Relaxed structures from a DFT study of these cases, among others:
- the reaction HF(g) → HF(surface, split or whole) on initially bare α-Al2O3(1-102), after adsorbing 0.8 HF per nm²
- the reaction HF(g) → HF(surface, split or whole) on initially bare α-Al2O3(1-102), after adsorbing 1.6 HF per nm²
- the removal of one surface atom as H2O(g) on initially bare α-Al2O3(1-102), after adsorbing 1.6 HF per nm²
- the reaction HF(g) → HF(surface, split or whole) on initially bare α-Al2O3(1-102), after adsorbing 4.1 HF per nm²
- the removal of one surface atom as AlF3(g) on initially bare α-Al2O3(1-102), after adsorbing 4.1 HF per nm²
- the removal of one surface atom as H2O(g) on initially bare α-Al2O3(1-102), after adsorbing 4.1 HF per nm²
- the reaction HF(g) → HF(surface, split or whole) on initially bare α-Al2O3(1-102), after adsorbing 6.6 HF per nm²
- the removal of one surface atom as AlF3(g) on initially bare α-Al2O3(1-102), after adsorbing 6.6 HF per nm²

They can include metastable forms and reference structures, such as a clean host or a free molecule. Learned potentials proposed many of the starting structures, and made any amorphous part.

The surface at one coverage (Al60FHO90), relaxed in r2SCAN+rVV10 with the first 50 atoms held:
152
Lattice="10.7983 0 0 0.6738 11.2722 0 0 0 28" pbc="T T F"
O 1.942 0.214 2
O 6.597 0.615 2
O 8.556 2.468 2
O 2.412 2.869 2
O 4.371 4.723 2
O 9.026 5.123 2
O 10.985 6.977 2
O 4.841 7.378 2
O 6.8 9.231 2
O 0.657 9.632 2
Al 8.32 0.701 2.405
Al 1.066 1.7 2.405
Al 4.136 2.955 2.405
Al 7.68 3.955 2.405
Al 10.75 5.21 2.405
Al 3.495 6.209 2.405
Al 6.565 7.464 2.405
Al 10.109 8.464 2.405
Al 2.38 9.719 2.405
Al 5.924 10.718 2.405
O 10.227 0.906 2.92
O 4.373 1.151 2.92
O 6.042 3.16 2.92
O 10.987 3.405 2.92
O 1.858 5.415 2.92
O 6.802 5.66 2.92
O 8.472 7.669 2.92
O 2.617 7.914 2.92
O 4.287 9.924 2.92
O 9.231 10.169 2.92
Al 2.884 0.315 3.686
Al 6.163 1.457 3.686
Al 9.498 2.569 3.686
Al 1.979 3.712 3.686
Al 5.314 4.824 3.686
Al 8.592 5.966 3.686
Al 1.129 7.078 3.686
Al 4.408 8.221 3.686
Al 7.743 9.333 3.686
Al 11.021 10.475 3.686
O 7.975 1.323 4.135
O 1.775 1.754 4.135
O 3.791 3.577 4.135
O 8.389 4.008 4.135
O 10.404 5.831 4.135
O 4.204 6.263 4.135
O 6.22 8.086 4.135
O 10.818 8.517 4.135
O 2.035 10.34 4.135
O 6.633 10.772 4.135
O 5.487 1.726 5.413
O 10.089 2.151 5.412
O 1.303 3.976 5.404
O 5.911 4.406 5.415
O 7.918 6.233 5.415
O 1.725 6.666 5.406
O 3.732 8.489 5.413
O 8.339 8.914 5.413
O 10.344 10.742 5.414
O 4.155 11.17 5.411
Al 8.588 0.929 5.806
Al 1.101 2.054 5.805
Al 4.41 3.182 5.805
Al 7.719 4.306 5.805
Al 11.027 5.429 5.794
Al 3.534 6.559 5.803
Al 6.836 7.686 5.805
Al 10.147 8.818 5.803
Al 2.655 9.949 5.805
Al 5.964 11.072 5.806
O 7.095 0.096 6.499
O 1.232 0.345 6.497
O 2.913 2.348 6.491
O 7.844 2.602 6.5
O 9.528 4.607 6.504
O 3.662 4.854 6.494
O 5.34 6.855 6.501
O 10.28 7.111 6.502
O 1.155 9.114 6.504
O 6.095 9.361 6.499
Al 3.04 0.65 7.193
Al 6.343 1.777 7.199
Al 9.656 2.894 7.196
Al 2.179 4.006 7.195
Al 5.464 5.142 7.201
Al 8.787 6.273 7.197
Al 1.28 7.411 7.184
Al 4.595 8.532 7.187
Al 7.9 9.663 7.188
Al 11.209 10.792 7.192
O 1.1 5.478 7.541
O 4.85 0.543 7.583
O 9.452 0.968 7.586
O 0.662 2.8 7.577
O 5.259 3.229 7.596
O 7.283 5.054 7.591
O 3.086 7.309 7.581
O 7.709 7.73 7.586
O 9.708 9.559 7.587
O 3.519 9.991 7.576
O 2.372 0.942 8.863
O 6.964 1.372 8.863
O 8.969 3.195 8.86
O 2.744 3.636 8.869
O 4.788 5.449 8.865
O 9.433 5.888 8.878
O 0.579 7.669 8.891
O 5.218 8.137 8.85
O 7.24 9.954 8.864
O 1.027 10.381 8.859
Al 0.464 5.686 9.223
Al 5.444 0.132 9.31
Al 8.778 1.236 9.316
Al 1.301 2.448 9.333
Al 4.503 3.509 9.339
Al 7.848 4.602 9.307
Al 3.684 6.871 9.301
Al 7.017 8.008 9.297
Al 10.3 9.149 9.311
Al 2.851 10.281 9.296
O 2.982 8.574 10.045
O 10.574 1.549 10.075
O 4.709 1.794 10.082
O 6.375 3.806 10.09
O 0.484 4.054 10.053
O 2.154 6.102 10.057
O 7.142 6.296 10.063
O 8.834 8.285 10.091
O 4.639 10.562 10.07
O 9.577 10.798 10.086
Al 1.399 7.793 10.544
Al 3.075 0.997 10.598
Al 6.606 2.005 10.589
Al 9.692 3.241 10.589
Al 5.491 5.492 10.6
Al 8.981 6.49 10.56
Al 4.869 8.759 10.576
Al 7.933 10.017 10.598
Al 0.693 11.02 10.587
O 6.385 0.229 10.994
O 8.335 2.085 10.991
O 2.199 2.466 11.009
Al 2.368 4.292 10.966
O 4.154 4.342 11.01
O 8.822 4.744 11.007
O 4.624 6.994 10.98
O 6.596 8.835 10.987
O 11.261 9.225 10.984
O 2.412 11.084 10.991
O 10.747 6.605 11.156
H 11.09 5.915 11.772
F 1.593 4.908 12.374

The surface at one coverage (Al60F2H2O90), relaxed in r2SCAN+rVV10 with the first 50 atoms held:
154
Lattice="10.7983 0 0 0.6738 11.2722 0 0 0 28" pbc="T T F"
O 1.942 0.214 2
O 6.597 0.615 2
O 8.556 2.468 2
O 2.412 2.869 2
O 4.371 4.723 2
O 9.026 5.123 2
O 10.985 6.977 2
O 4.841 7.378 2
O 6.8 9.231 2
O 0.657 9.632 2
Al 8.32 0.701 2.405
Al 1.066 1.7 2.405
Al 4.136 2.955 2.405
Al 7.68 3.955 2.405
Al 10.75 5.21 2.405
Al 3.495 6.209 2.405
Al 6.565 7.464 2.405
Al 10.109 8.464 2.405
Al 2.38 9.719 2.405
Al 5.924 10.718 2.405
O 10.227 0.906 2.92
O 4.373 1.151 2.92
O 6.042 3.16 2.92
O 10.987 3.405 2.92
O 1.858 5.415 2.92
O 6.802 5.66 2.92
O 8.472 7.669 2.92
O 2.617 7.914 2.92
O 4.287 9.924 2.92
O 9.231 10.169 2.92
Al 2.884 0.315 3.686
Al 6.163 1.457 3.686
Al 9.498 2.569 3.686
Al 1.979 3.712 3.686
Al 5.314 4.824 3.686
Al 8.592 5.966 3.686
Al 1.129 7.078 3.686
Al 4.408 8.221 3.686
Al 7.743 9.333 3.686
Al 11.021 10.475 3.686
O 7.975 1.323 4.135
O 1.775 1.754 4.135
O 3.791 3.577 4.135
O 8.389 4.008 4.135
O 10.404 5.831 4.135
O 4.204 6.263 4.135
O 6.22 8.086 4.135
O 10.818 8.517 4.135
O 2.035 10.34 4.135
O 6.633 10.772 4.135
O 5.489 1.728 5.407
O 10.09 2.151 5.409
O 1.304 3.978 5.409
O 5.911 4.406 5.415
O 7.917 6.234 5.414
O 1.727 6.66 5.412
O 3.734 8.491 5.412
O 8.337 8.916 5.414
O 10.344 10.741 5.412
O 4.147 11.172 5.407
Al 8.598 0.928 5.806
Al 1.097 2.055 5.797
Al 4.41 3.18 5.803
Al 7.723 4.306 5.808
Al 11.024 5.432 5.804
Al 3.537 6.557 5.807
Al 6.839 7.69 5.803
Al 10.149 8.814 5.805
Al 2.653 9.949 5.805
Al 5.953 11.075 5.793
O 7.093 0.101 6.502
O 1.23 0.35 6.503
O 2.912 2.352 6.502
O 7.845 2.598 6.5
O 9.529 4.6 6.498
O 3.664 4.847 6.508
O 5.345 6.858 6.497
O 10.276 7.105 6.498
O 1.155 9.115 6.496
O 6.092 9.37 6.502
Al 3.016 0.652 7.209
Al 6.364 1.767 7.188
Al 9.649 2.896 7.209
Al 2.168 4.011 7.196
Al 5.484 5.15 7.195
Al 8.779 6.27 7.196
Al 1.287 7.407 7.187
Al 4.592 8.538 7.185
Al 7.897 9.666 7.191
Al 11.205 10.789 7.195
O 4.838 0.554 7.546
O 9.454 0.967 7.582
O 0.669 2.79 7.567
O 5.281 3.216 7.585
O 7.291 5.046 7.591
O 1.097 5.471 7.581
O 3.099 7.312 7.575
O 7.701 7.738 7.585
O 9.703 9.561 7.582
O 3.517 9.998 7.582
O 0.617 7.704 8.849
O 2.393 0.942 8.908
O 6.948 1.326 8.899
O 8.995 3.161 8.873
O 2.782 3.57 8.891
O 4.792 5.446 8.852
O 9.402 5.873 8.861
O 5.22 8.13 8.853
O 7.22 9.985 8.872
O 1.023 10.386 8.861
Al 5.397 0.135 9.213
Al 8.822 1.304 9.339
Al 1.24 2.338 9.268
Al 4.593 3.475 9.301
Al 7.947 4.589 9.329
Al 0.402 5.725 9.303
Al 3.702 6.904 9.294
Al 7.018 7.967 9.302
Al 10.32 9.142 9.294
Al 2.85 10.306 9.321
O 2.215 6.08 10.05
O 4.666 10.536 10.039
O 10.591 1.503 10.065
O 4.755 1.774 10.065
O 6.387 3.82 10.063
O 0.596 4.031 10.052
O 7.152 6.298 10.081
O 8.817 8.302 10.059
O 2.971 8.569 10.071
O 9.548 10.818 10.089
Al 2.425 4.32 10.546
Al 6.613 2.068 10.558
Al 5.516 5.497 10.574
Al 9.057 6.487 10.601
Al 1.33 7.761 10.574
Al 4.865 8.751 10.587
Al 7.982 9.949 10.555
Al 0.679 11 10.601
Al 3.206 0.867 10.891
O 8.306 2.07 11.006
Al 9.769 3.218 10.954
O 4.145 4.321 10.972
O 8.82 4.735 11.002
O 10.787 6.581 10.977
O 4.642 6.984 10.981
O 6.596 8.86 11
O 11.23 9.234 10.982
O 2.396 11.083 11.011
O 6.401 0.204 11.14
O 2.201 2.468 11.129
H 5.652 0.1 11.772
H 1.464 2.403 11.782
F 4.076 0.631 12.355
F 10.682 2.916 12.376

The surface at one coverage (Al60F5H5O90), relaxed in r2SCAN+rVV10 with the first 50 atoms held:
160
Lattice="10.7983 0 0 0.6738 11.2722 0 0 0 28" pbc="T T F"
O 1.942 0.214 2
O 6.597 0.615 2
O 8.556 2.468 2
O 2.412 2.869 2
O 4.371 4.723 2
O 9.026 5.123 2
O 10.985 6.977 2
O 4.841 7.378 2
O 6.8 9.231 2
O 0.657 9.632 2
Al 8.32 0.701 2.405
Al 1.066 1.7 2.405
Al 4.136 2.955 2.405
Al 7.68 3.955 2.405
Al 10.75 5.21 2.405
Al 3.495 6.209 2.405
Al 6.565 7.464 2.405
Al 10.109 8.464 2.405
Al 2.38 9.719 2.405
Al 5.924 10.718 2.405
O 10.227 0.906 2.92
O 4.373 1.151 2.92
O 6.042 3.16 2.92
O 10.987 3.405 2.92
O 1.858 5.415 2.92
O 6.802 5.66 2.92
O 8.472 7.669 2.92
O 2.617 7.914 2.92
O 4.287 9.924 2.92
O 9.231 10.169 2.92
Al 2.884 0.315 3.686
Al 6.163 1.457 3.686
Al 9.498 2.569 3.686
Al 1.979 3.712 3.686
Al 5.314 4.824 3.686
Al 8.592 5.966 3.686
Al 1.129 7.078 3.686
Al 4.408 8.221 3.686
Al 7.743 9.333 3.686
Al 11.021 10.475 3.686
O 7.975 1.323 4.135
O 1.775 1.754 4.135
O 3.791 3.577 4.135
O 8.389 4.008 4.135
O 10.404 5.831 4.135
O 4.204 6.263 4.135
O 6.22 8.086 4.135
O 10.818 8.517 4.135
O 2.035 10.34 4.135
O 6.633 10.772 4.135
O 5.49 1.726 5.408
O 10.09 2.154 5.41
O 1.306 3.981 5.408
O 5.905 4.408 5.41
O 7.919 6.235 5.408
O 1.721 6.662 5.41
O 3.735 8.49 5.408
O 8.335 8.917 5.41
O 10.348 10.744 5.408
O 4.15 11.171 5.41
Al 8.598 0.928 5.805
Al 1.1 2.052 5.798
Al 4.414 3.183 5.805
Al 7.714 4.307 5.798
Al 11.028 5.437 5.805
Al 3.529 6.561 5.798
Al 6.843 7.692 5.805
Al 10.143 8.816 5.798
Al 2.658 9.946 5.805
Al 5.958 11.07 5.798
O 7.098 0.097 6.501
O 1.232 0.346 6.512
O 2.913 2.351 6.501
O 7.846 2.6 6.512
O 9.527 4.606 6.501
O 3.661 4.855 6.512
O 5.343 6.86 6.501
O 10.275 7.109 6.512
O 1.158 9.114 6.501
O 6.091 9.364 6.512
Al 3.035 0.649 7.212
Al 6.351 1.764 7.19
Al 9.649 2.903 7.212
Al 2.167 4.019 7.19
Al 5.465 5.158 7.212
Al 8.78 6.273 7.19
Al 1.28 7.412 7.212
Al 4.596 8.527 7.191
Al 7.894 9.667 7.212
Al 11.21 10.782 7.19
O 4.853 0.542 7.558
O 9.461 0.969 7.579
O 0.668 2.797 7.558
O 5.277 3.224 7.579
O 7.282 5.051 7.558
O 1.092 5.478 7.579
O 3.097 7.306 7.558
O 7.706 7.732 7.579
O 9.711 9.56 7.558
O 3.521 9.987 7.579
O 2.384 0.931 8.896
O 6.958 1.312 8.886
O 8.998 3.186 8.896
O 2.773 3.567 8.886
O 4.813 5.44 8.896
O 9.387 5.821 8.886
O 0.629 7.694 8.896
O 5.203 8.075 8.886
O 7.242 9.949 8.896
O 1.018 10.33 8.886
Al 5.457 0.096 9.238
Al 1.273 2.35 9.238
Al 7.886 4.605 9.238
Al 3.702 6.859 9.238
Al 10.316 9.114 9.238
Al 8.79 1.263 9.311
Al 4.606 3.518 9.311
Al 0.421 5.772 9.311
Al 7.035 8.027 9.311
Al 2.85 10.281 9.311
O 10.599 1.532 10.013
O 6.415 3.787 10.013
O 2.23 6.041 10.013
O 8.844 8.296 10.013
O 4.659 10.55 10.013
O 4.755 1.79 10.051
O 0.571 4.045 10.051
O 7.185 6.299 10.051
O 3 8.554 10.051
O 9.614 10.808 10.051
Al 6.604 2.048 10.552
Al 2.42 4.302 10.552
Al 9.033 6.557 10.552
Al 4.849 8.811 10.552
Al 0.664 11.066 10.552
Al 3.208 0.871 10.858
Al 9.822 3.125 10.858
Al 5.637 5.38 10.858
Al 1.453 7.634 10.858
Al 8.067 9.889 10.858
O 8.312 2.058 10.984
O 4.127 4.312 10.984
O 10.741 6.566 10.984
O 6.556 8.821 10.984
O 2.372 11.075 10.984
O 6.367 0.203 11.104
O 2.183 2.458 11.104
O 8.796 4.712 11.104
O 4.612 6.966 11.104
O 11.225 9.221 11.104
H 5.644 0.133 11.772
H 1.459 2.388 11.772
H 8.073 4.642 11.772
H 3.888 6.896 11.772
H 10.502 9.151 11.772
F 4.052 0.62 12.328
F 10.666 2.874 12.328
F 6.481 5.129 12.328
F 2.296 7.383 12.328
F 8.91 9.638 12.328

The surface at one coverage (Al60F8H8O90), relaxed in r2SCAN+rVV10 with the first 50 atoms held:
166
Lattice="10.7983 0 0 0.6738 11.2722 0 0 0 28" pbc="T T F"
O 1.942 0.214 2
O 6.597 0.615 2
O 8.556 2.468 2
O 2.412 2.869 2
O 4.371 4.723 2
O 9.026 5.123 2
O 10.985 6.977 2
O 4.841 7.378 2
O 6.8 9.231 2
O 0.657 9.632 2
Al 8.32 0.701 2.405
Al 1.066 1.7 2.405
Al 4.136 2.955 2.405
Al 7.68 3.955 2.405
Al 10.75 5.21 2.405
Al 3.495 6.209 2.405
Al 6.565 7.464 2.405
Al 10.109 8.464 2.405
Al 2.38 9.719 2.405
Al 5.924 10.718 2.405
O 10.227 0.906 2.92
O 4.373 1.151 2.92
O 6.042 3.16 2.92
O 10.987 3.405 2.92
O 1.858 5.415 2.92
O 6.802 5.66 2.92
O 8.472 7.669 2.92
O 2.617 7.914 2.92
O 4.287 9.924 2.92
O 9.231 10.169 2.92
Al 2.884 0.315 3.686
Al 6.163 1.457 3.686
Al 9.498 2.569 3.686
Al 1.979 3.712 3.686
Al 5.314 4.824 3.686
Al 8.592 5.966 3.686
Al 1.129 7.078 3.686
Al 4.408 8.221 3.686
Al 7.743 9.333 3.686
Al 11.021 10.475 3.686
O 7.975 1.323 4.135
O 1.775 1.754 4.135
O 3.791 3.577 4.135
O 8.389 4.008 4.135
O 10.404 5.831 4.135
O 4.204 6.263 4.135
O 6.22 8.086 4.135
O 10.818 8.517 4.135
O 2.035 10.34 4.135
O 6.633 10.772 4.135
O 5.493 1.728 5.408
O 10.094 2.159 5.406
O 1.308 3.985 5.41
O 5.902 4.415 5.406
O 7.923 6.231 5.407
O 1.717 6.669 5.413
O 3.735 8.48 5.408
O 8.336 8.915 5.408
O 10.354 10.74 5.407
O 4.155 11.169 5.405
Al 8.595 0.918 5.794
Al 1.105 2.057 5.804
Al 4.413 3.185 5.799
Al 7.706 4.318 5.795
Al 11.029 5.441 5.803
Al 3.526 6.574 5.799
Al 6.846 7.685 5.802
Al 10.142 8.82 5.802
Al 2.661 9.932 5.796
Al 5.966 11.068 5.807
O 7.101 0.088 6.502
O 1.234 0.341 6.505
O 2.913 2.35 6.503
O 7.848 2.607 6.5
O 9.527 4.614 6.522
O 3.662 4.868 6.511
O 5.342 6.862 6.529
O 10.276 7.115 6.53
O 1.162 9.112 6.527
O 6.09 9.355 6.514
Al 3.051 0.639 7.179
Al 6.346 1.773 7.196
Al 9.649 2.901 7.182
Al 2.172 4.03 7.205
Al 5.448 5.158 7.219
Al 8.793 6.272 7.226
Al 1.277 7.41 7.23
Al 4.613 8.517 7.232
Al 7.891 9.658 7.212
Al 11.221 10.779 7.21
O 9.46 0.973 7.543
O 3.521 9.974 7.548
O 4.856 0.539 7.563
O 0.659 2.806 7.564
O 5.266 3.24 7.557
O 7.268 5.058 7.551
O 1.081 5.488 7.568
O 3.096 7.302 7.575
O 7.703 7.723 7.559
O 9.713 9.565 7.559
O 2.317 0.882 8.858
O 6.954 1.364 8.86
O 8.921 3.169 8.896
O 2.767 3.621 8.88
O 7.208 9.892 8.903
O 1.003 10.36 8.938
O 4.792 5.413 8.956
O 9.372 5.829 8.957
O 0.6 7.669 8.956
O 5.188 8.104 8.96
Al 8.712 1.193 9.198
Al 7.82 4.645 9.237
Al 2.817 10.227 9.219
Al 5.522 0.117 9.295
Al 1.307 2.404 9.271
Al 4.574 3.511 9.26
Al 0.42 5.758 9.274
Al 3.691 6.865 9.279
Al 7.031 8.024 9.265
Al 10.297 9.143 9.266
O 10.561 1.581 9.969
O 4.689 1.81 9.979
O 6.396 3.772 10.02
O 0.479 4.049 10.011
O 2.211 6.018 10.023
O 7.138 6.295 9.992
O 8.831 8.304 9.983
O 2.947 8.563 9.99
O 4.625 10.605 9.987
O 9.58 10.828 9.974
Al 3.156 1.001 10.512
Al 9.777 3.18 10.513
Al 5.682 5.423 10.8
Al 8.899 6.624 10.767
Al 1.499 7.686 10.786
Al 4.719 8.9 10.773
Al 8.073 10.033 10.821
Al 11.328 11.151 10.761
Al 6.418 2.008 10.859
O 2.185 2.402 10.949
Al 2.256 4.246 10.868
O 6.366 0.195 10.951
O 2.407 11.035 11.049
O 8.352 2.04 11.107
O 4.132 4.266 11.109
O 8.806 4.638 11.114
O 10.758 6.514 11.08
O 4.573 6.944 11.097
O 6.575 8.76 11.075
O 11.189 9.21 11.087
H 8.677 1.395 11.78
H 4.463 3.654 11.81
H 8.132 4.558 11.826
H 11.058 5.931 11.816
H 3.925 6.863 11.831
H 6.867 8.194 11.823
H 10.515 9.14 11.805
H 2.721 10.432 11.763
F 10.122 0.447 12.272
F 5.741 2.524 12.328
F 1.547 4.742 12.33
F 6.384 5.199 12.316
F 8.357 7.039 12.305
F 2.187 7.478 12.313
F 4.148 9.44 12.28
F 8.861 9.736 12.289

The surface at one coverage (Al60F10H10O90), relaxed in r2SCAN+rVV10 with the first 50 atoms held:
170
Lattice="10.7983 0 0 0.6738 11.2722 0 0 0 28" pbc="T T F"
O 1.942 0.214 2
O 6.597 0.615 2
O 8.556 2.468 2
O 2.412 2.869 2
O 4.371 4.723 2
O 9.026 5.123 2
O 10.985 6.977 2
O 4.841 7.378 2
O 6.8 9.231 2
O 0.657 9.632 2
Al 8.32 0.701 2.405
Al 1.066 1.7 2.405
Al 4.136 2.955 2.405
Al 7.68 3.955 2.405
Al 10.75 5.21 2.405
Al 3.495 6.209 2.405
Al 6.565 7.464 2.405
Al 10.109 8.464 2.405
Al 2.38 9.719 2.405
Al 5.924 10.718 2.405
O 10.227 0.906 2.92
O 4.373 1.151 2.92
O 6.042 3.16 2.92
O 10.987 3.405 2.92
O 1.858 5.415 2.92
O 6.802 5.66 2.92
O 8.472 7.669 2.92
O 2.617 7.914 2.92
O 4.287 9.924 2.92
O 9.231 10.169 2.92
Al 2.884 0.315 3.686
Al 6.163 1.457 3.686
Al 9.498 2.569 3.686
Al 1.979 3.712 3.686
Al 5.314 4.824 3.686
Al 8.592 5.966 3.686
Al 1.129 7.078 3.686
Al 4.408 8.221 3.686
Al 7.743 9.333 3.686
Al 11.021 10.475 3.686
O 7.975 1.323 4.135
O 1.775 1.754 4.135
O 3.791 3.577 4.135
O 8.389 4.008 4.135
O 10.404 5.831 4.135
O 4.204 6.263 4.135
O 6.22 8.086 4.135
O 10.818 8.517 4.135
O 2.035 10.34 4.135
O 6.633 10.772 4.135
O 5.495 1.724 5.406
O 10.089 2.158 5.406
O 1.31 3.979 5.406
O 5.904 4.413 5.406
O 7.924 6.233 5.406
O 1.72 6.667 5.406
O 3.74 8.488 5.406
O 8.333 8.922 5.406
O 10.353 10.742 5.406
O 4.149 11.176 5.406
Al 8.601 0.925 5.799
Al 1.098 2.058 5.799
Al 4.417 3.179 5.799
Al 7.712 4.313 5.799
Al 11.031 5.433 5.799
Al 3.527 6.567 5.799
Al 6.846 7.688 5.799
Al 10.141 8.821 5.799
Al 2.661 9.942 5.799
Al 5.956 11.076 5.799
O 7.1 0.097 6.52
O 1.233 0.349 6.52
O 2.916 2.352 6.52
O 7.847 2.604 6.52
O 9.53 4.606 6.52
O 3.662 4.858 6.52
O 5.345 6.861 6.52
O 10.276 7.113 6.52
O 1.16 9.115 6.52
O 6.091 9.367 6.52
Al 3.032 0.646 7.214
Al 6.358 1.763 7.214
Al 9.646 2.901 7.214
Al 2.174 4.018 7.214
Al 5.462 5.155 7.214
Al 8.788 6.272 7.214
Al 1.277 7.41 7.214
Al 4.603 8.527 7.214
Al 7.891 9.664 7.214
Al 11.217 10.781 7.214
O 4.851 0.543 7.551
O 9.456 0.971 7.551
O 0.667 2.797 7.551
O 5.272 3.225 7.551
O 7.28 5.052 7.551
O 1.087 5.48 7.551
O 3.096 7.306 7.551
O 7.701 7.734 7.551
O 9.709 9.561 7.551
O 3.516 9.989 7.551
O 2.348 0.894 8.932
O 6.942 1.328 8.932
O 8.962 3.149 8.932
O 2.757 3.583 8.932
O 4.777 5.403 8.932
O 9.371 5.837 8.932
O 0.593 7.658 8.932
O 5.187 8.091 8.932
O 7.206 9.912 8.932
O 1.002 10.346 8.932
Al 5.451 0.112 9.244
Al 8.766 1.235 9.244
Al 1.267 2.367 9.244
Al 4.582 3.49 9.244
Al 7.88 4.621 9.244
Al 0.397 5.744 9.244
Al 3.696 6.876 9.244
Al 7.011 7.998 9.243
Al 10.31 9.13 9.244
Al 2.826 10.253 9.243
O 10.584 1.533 9.961
O 4.7 1.794 9.961
O 6.4 3.788 9.961
O 0.516 4.049 9.961
O 2.215 6.042 9.96
O 7.129 6.303 9.961
O 8.829 8.296 9.961
O 2.945 8.558 9.96
O 4.644 10.551 9.961
O 9.559 10.812 9.961
Al 3.255 0.915 10.755
Al 6.46 2.097 10.755
Al 9.869 3.169 10.755
Al 2.276 4.351 10.754
Al 5.684 5.424 10.755
Al 8.889 6.606 10.755
Al 1.5 7.678 10.754
Al 4.705 8.86 10.754
Al 8.113 9.933 10.755
Al 11.319 11.115 10.755
O 6.315 0.155 11.056
O 8.327 1.98 11.056
O 2.131 2.409 11.056
O 4.142 4.235 11.056
O 8.745 4.664 11.056
O 10.756 6.489 11.056
O 4.56 6.919 11.056
O 6.571 8.744 11.056
O 11.174 9.173 11.056
O 2.387 10.998 11.056
H 5.685 0.085 11.808
H 8.615 1.415 11.808
H 1.501 2.339 11.808
H 4.43 3.67 11.808
H 8.114 4.594 11.808
H 11.044 5.924 11.807
H 3.929 6.849 11.807
H 6.859 8.179 11.808
H 10.543 9.103 11.808
H 2.675 10.433 11.807
F 10.108 0.292 12.282
F 3.926 0.714 12.282
F 5.924 2.547 12.282
F 10.539 2.969 12.282
F 1.739 4.801 12.282
F 6.355 5.223 12.282
F 8.353 7.056 12.282
F 2.171 7.477 12.282
F 4.168 9.31 12.282
F 8.784 9.732 12.282
